Calculated properties

| Crystal | Space group | System | Method | Remark | Result |
|---|---|---|---|---|---|
| HF(ads) on Mo5Si3(110) with Si termination | - | - | rev-vdW-DF2 | - | ΔE_ZPE upon adsorption 0.02 eV; net Bader charge of the adsorbate -0.10 e; adsorption-induced work function shift Δφ for a surface area of 1.01 nm² per adsorbate 0.56 eV; ω_max of the adsorbate (harmonic) 3511 1/cm |
| Zn + As system (two neutral atoms in free space) | - | lowest electronic state found, classical scattering, repulsive part of the potential, Zn projectile on a stationary As target, lab-frame energy | scalar-relativistic r²SCAN | not checked against measurements | nuclear stopping power per unit atomic number density at 187 eV 341 eV Å²; nuclear stopping power per unit atomic number density at 562 eV 652 eV Å²; nuclear stopping power per unit atomic number density at 1873 eV 1210 eV Å²; nuclear stopping power per unit atomic number density at 5618 eV 1850 eV Å² |
| a (100) superlattice of anatase TiO2 and GeO2 | - | 1 and 1 cation planes in turn, stress-free, space group P21/m | r²SCAN+rVV10 | not checked against measurements | VBM O fraction 0.97; relative contribution of Ti orbitals to the CB edge 0.98 |
| InMe3 adsorbed on chlorinated monoclinic HfO2(-111), with 2.3 terminal Cl and 6.9 bridging Cl per nm² | - | molecular adsorption, coverage 0.76 nm⁻² | r²SCAN+rVV10 | at best metastable, as a reacted form is lower in r2SCAN+rVV10 | net Bader charge of the adsorbate -0.02 e; adsorbate-induced shift of the vacuum level 0.21 eV |
| clean Si(001)-(2×1) | - | reaction PH2C(CH3)3(g) → PHC(CH3)3* + H* (dissociative adsorption) at the two atoms of one dimer (bare Si and bare Si), lateral cell area of 2.36 nm² | HSE06-D3(BJ)//r²SCAN+rVV10 | r2SCAN+rVV10 missed its lab check on barriers | energy barrier measured from the adsorbed state 0.89 eV; transition-state energy relative to the separated reactants -1.10 eV; reverse barrier 1.50 eV |
| the gas-phase dissociative ionization e⁻ + SiH2(OMe)2 → SiH(OMe)2⁺ + H + 2 e⁻ | - | - | ωB97M-V//ωB97X-D3(BJ) | not checked against measurements | minimum energy thermochemically required for the reaction at 0 K 10.29 eV |
| an O vacancy with added F near the interface of amorphous HfO2 on amorphous SiO2 | - | 0.3 Å into the amorphous HfO2 from interface 1 | r2SCAN meta-GGA | one site in one model; not checked against measurements | energy to release F to an interstitial site 4.8 Å into amorphous SiO2, Fermi level at the CBM of amorphous HfO2 2.54 eV |
| glassy Si4O5N2 | - | reaction Si-O + NH3 → Si-NH2 + H-O of one molecule with one Si-O bond, reaction at the bond whose TS lies lowest of those examined | PBE0-D3(BJ) on r²SCAN+rVV10 geometries | barely checked against measurements; a learned potential made the glass; probably about 0.2 eV too low, to judge by coupled cluster on molecules | barrier to reaction from the molecule's energetically most favourable state beside the bond 0.62 eV |
| fluorite-type CoSi2 | Fm-3m | Zr on Co's site | GGA-PBEsol | not checked against measurements | relaxation volume 16.3 Å3; biaxial strain coefficient of the defect formation energy ((001) plane, tensile positive), lowest value over all orientations -458 meV/%; max. slope of formation energy vs. (001) in-plane biaxial tensile strain across orientational variants of the defect -2 meV/%; lowest slope of formation energy vs. tensile strain among defect orientations, uniaxial stress along [100] -142 meV/%; rate of change of the formation energy with uniaxial-stress tensile strain along [100], highest value over orientations 141 meV/% |
| zincblende SiGe | - | complex formed by a vacancy on the Ge sublattice and O at an interstitial site (V_{Ge}–O_{i}), an ordered alloy, charge 0, atom: O with 2 Si at 1.69 Å, part of the defect | r²SCAN ΔSCF | such values missed their lab check; one k-point can split like atoms by about 0.3 eV | O 1s XPS chemical shift vs. interstitial O (q = 0) 0.89 eV; initial-state component of the O 1s XPS chemical shift, referenced to the oxygen interstitial in the 0 charge state 0.93 eV; final-state relaxation contribution to the O 1s BE shift (reference: O interstitial at charge 0) -0.04 eV |
| Ca-doped rocksalt ZnO with 33.3% of the cation sites substituted | - | zero pressure, one Zn32Ca16O48 SQS | r²SCAN+rVV10 | this method missed its lab check | energy above the wurtzite phase 4.5 meV per formula unit |
| gaseous NHF2⁺ | - | doublet, cation of: difluoroamine | ωB97X-D3(BJ) | - | Hirshfeld charge on N 0.34 e; Hirshfeld charge on H 0.29 e; Hirshfeld charge on each F atom 0.18 e; Hirshfeld spin population on the N atom 0.63; Hirshfeld spin population on the H atom 0.03; Hirshfeld spin population per F atom 0.17 |
| Mo(NH)Cl2 adsorbed on the Mo/N-terminated (001) surface of β-Mo2N | - | - | r²SCAN+rVV10//rev-vdW-DF2 | the same calculation in rev-vdW-DF2 missed its lab check | formation energy ΔEf with respect to solid molybdenum and gaseous HCl, NH3 and H2 -3.61 eV |
| Ti | P63/mmc, hexagonal | shear plane (0001), shear direction [2-1-10], remaining stresses zero | r2SCAN meta-GGA | in r2SCAN the structure is unstable, or nearly so, even before it's strained | small-strain shear modulus 53 GPa |
| Ti + W system (two neutral atoms in free space) | - | lowest-energy state found, with respect to the isolated atoms | scalar-relativistic ωB97M-V | not checked against measurements | pair potential V(r) at r = 0.3 Å 9128.1 eV; pair potential V(r) at r = 0.35 Å 6087.5 eV; pair potential V(r) at r = 0.4 Å 4155.5 eV; pair potential V(r) at r = 0.45 Å 2897.2 eV; pair potential V(r) at r = 0.5 Å 2072.0 eV; pair potential V(r) at r = 0.6 Å 1129.7 eV |
| AlCp adsorbed on Al/Ni-terminated NiAl(110) | - | - | rev-vdW-DF2 | this method missed its lab check | formation energy (against AlCp(g)) -2.35 eV; energy of formation from Al(s), CH4(g) and H2(g) 4.37 eV |
| amorphous SiO2 surface bearing 4.1 OH groups per nm² | - | reaction [C2H3O2]* + Ta(NMe2)5 → NMe2* + [C2H3O2]Ta(NMe2)4 (Ta(NMe2)5 = pentakis(dimethylamido)tantalum) at a full inhibitor layer of acetic acid (bound by AcOH + OH* → C2H3O2* + H2O; 3.4 per nm²), surface cell area 1.45 nm², p = 10 Pa | transition-state theory on HSE06-D3(BJ)//r²SCAN+rVV10 | not checked against measurements; from a constrained structure, not a true saddle; one patch of a glass that a learned potential made; the slab has a lower form; with estimated vibrations | log10(r_net / s⁻¹) per site at 150 °C, competing reactions neglected -26.3; log10(r_net / s⁻¹) per site at 250 °C, competing reactions neglected -22.2; log10(r_net / s⁻¹) per site at 350 °C, competing reactions neglected -19.4 |
| hexafluorobutadiene adsorbed on AlN(0001), with NH2 on three in four of the top Al atoms and NH3 on the rest | - | coverage 1.00 per nm², intact | r²SCAN+rVV10 | the slab has an unscreened polarization field; at best metastable, as a reacted form is lower in r2SCAN+rVV10 | surface deformation energy 0.01 eV; energy cost of distorting the adsorbate from its free geometry to its adsorbed geometry 0.06 eV; interaction energy between the deformed adsorbate and the deformed surface -0.59 eV; nonlocal dispersion contribution to the adsorption energy -0.35 eV |
| CH3O* ⟶ HCHO* + H* at the Si-terminated (011) facet of RhSi (MnP structure type, lattice constants b < a < c) | - | - | optB88-vdW//rev-vdW-DF2 | the same calculation in rev-vdW-DF2 missed its lab check | activation energy from the adsorbed reactant 1.35 eV |
| hydroxylated anatase TiO2(001) (4.7 terminal OH per nm²) with adsorbed Si2Cl6 | - | molecular adsorption, coverage 0.78 nm⁻² | r²SCAN+rVV10 | the real surface's reconstruction is left out | surface deformation energy 2.22 eV; energy cost of distorting the adsorbate from its free geometry to its adsorbed geometry 2.75 eV; interaction energy between the deformed adsorbate and the deformed surface -5.96 eV; nonlocal dispersion contribution to the adsorption energy -0.70 eV |
| gaseous OsO2Cl | - | name: chlorodioxoosmium | ωB97M-V without VV10//ωB97X-D3(BJ) | not checked against measurements | static isotropic electronic polarizability α_iso 8.37 Å3 |
| clean Mo(110) surface | - | etch step CH3F(g) → CH3 (on 3 Mo) + F (on 3 Mo) (CH3F breaking its C-F bond), A = 1.12 nm² per surface cell | r²SCAN+rVV10 | - | net Bader charge on the reacting C atom at the saddle point -0.09 e; net Bader charge on the reacting F atom at the saddle point -0.64 e |
| organosilicate glass (SiCOH) in porous form (methyl:Si = 2:3, cell formula Si27C18O45H54) | - | one Cl2 molecule, one amorphous cell, at the diffusion path's bottleneck, nearest atom 3.03 Å from its center in the gas-free matrix, minimum penetrant–matrix distance Cl–H 2.64 Å | r²SCAN on r²SCAN+rVV10 geometries | not checked against measurements; the glass is a bond-switching model; for the intact gas, which may also react with the glass; a lower path may be missing | energy barrier for permeation from the gas phase to the highest saddle point on the most favourable path through the glass -0.12 eV; ETS − E_min for diffusion (TS: highest point of the easiest path through the glass, min: lowest-energy site) 0.09 eV |
| the gas-phase dissociation Mo(C6H6)⁻ → Mo⁻ + C6H6 | - | - | ωB97M-V//ωB97X-D3(BJ) | not checked against measurements | 0 K dissociation energy 0.91 eV |
| TiRe | Pm-3m, cubic | cell and coordinates from the r²SCAN meta-GGA | r²SCAN + Boltzmann transport with a constant mean free path | not checked against measurements | relative resistivity change in a transverse magnetic field (orbital effect, averaged over three axes, B times mean free path of 100 T nm) 0.32 %; relative resistivity change in a transverse magnetic field (orbital effect, averaged over three axes, B times mean free path of 1000 T nm) 11 %; longitudinal Lorentz-force magnetoresistance Δρ/ρ0 (three-axis mean, B × mean free path = 100 T nm) 0.079 %; longitudinal Lorentz-force magnetoresistance Δρ/ρ0 (three-axis mean, B × mean free path = 1000 T nm) 1.9 % |
| the gas-phase dissociative ionization e⁻ + SH(OEt) → SH⁺ + OEt + 2 e⁻ | - | - | r²SCAN-D4//ωB97X-D3(BJ) | not checked against measurements; a structure keeps a stray imaginary mode | minimum energy thermochemically required for the reaction at 0 K 12.67 eV |
| the aqueous cleavage of the Si-C bond of Si(OH)3-CH2SiH3 (a cluster model of SiC or SiCO) by OH⁻ | - | no further explicit waters, etchant at 1 mol/L, associative path | ωB97M-V/SMD//B3LYP-D4 | this method missed its lab check; the change with temperature is unreliable; with so few waters the separated reactants lie too high, so the etchant seems too reactive | largest free energy barrier at 80 °C measured from the reactants or any preceding minimum 83.8 kJ mol⁻¹; log10(k_Eyring/s⁻¹) per bond at 80 °C with 1 mol/L etchant 0.5 |
| Si3N4-on-silicon system with (001) substrate orientation | - | Si atom (bonded to 4 N at 1.71 to 1.81 Å; 2.4 Å from the defect's centre; 1.6 Å into the amorphous Si3N4 from the interface) at interstitial H (charge +1; 1.5 Å into the amorphous Si3N4 from the interface) in a stack | PBEsol ΔSCF on HSE06 geometries | atoms' shifts narrowly missed their lab check; one small model of the interface; a final state kept from drawing electrons into an empty level; the frozen core made Si's shifts 12% too large in test molecules; includes this model's interface dipole | Si 2p core-level shift relative to the mean binding energy inside defect-free Si 3.18 eV; Si 2p binding energy shift due to initial-state effects, relative to the line averaged over the silicon interior before the defect is introduced 2.11 eV; Si 2p XPS shift, screening part (ref. average peak position inside defect-free silicon) 1.07 eV |
| gas-phase dissociative electron attachment e⁻ + ZnMe(StBu) → Zn(StBu) + CH3⁻ | - | - | PBE0-D3(BJ)//ωB97X-D3(BJ) | not checked against measurements | minimum energy thermochemically required for the reaction at 0 K 3.08 eV |
| Mo + Os system (two neutral atoms in free space) | - | lowest electronic state obtained, classical binary collision, repulsive part of the potential only, energy in the centre-of-mass frame | scalar-relativistic ωB97M-V | not checked against measurements | diffusion cross section at 100 eV 4.73 Å²; diffusion cross section at 300 eV 3.24 Å²; diffusion cross section at 1000 eV 1.95 Å²; diffusion cross section at 3000 eV 1.09 Å² |
| Li4RhH5 | I4/mmm, tetragonal | cell and coordinates from the r²SCAN meta-GGA | r²SCAN + SOC + Boltzmann transport with a constant mean free path | not checked against measurements | relative resistivity change in a transverse magnetic field (orbital effect, averaged over three axes, B times mean free path of 100 T nm) 0.41 %; relative resistivity change in a transverse magnetic field (orbital effect, averaged over three axes, B times mean free path of 1000 T nm) 18 %; longitudinal Lorentz-force magnetoresistance Δρ/ρ0 (three-axis mean, B × mean free path = 100 T nm) 0.15 %; longitudinal Lorentz-force magnetoresistance Δρ/ρ0 (three-axis mean, B × mean free path = 1000 T nm) 4.8 % |
| InAs | F-43m, cubic | undissociated 60° dislocation, Burgers vector 1/2⟨110⟩, line along ⟨110⟩, glide plane (111), core structure: glide set, with a 5/7 ring and a single period, dipole array with cores 21 Å apart | r2SCAN meta-GGA | not checked against measurements | minimum Voronoi atomic volume deviation from the bulk value in the In dislocation core -5.4 %; most positive relative deviation of an atom's Voronoi cell volume from its bulk value at the In core 20.5 % |